Computed values

ωB97X-D3(BJ) gives gaseous IrOF4 (name: tetrafluorooxoiridium) a largest F–Ir–O bond angle of 115 degrees.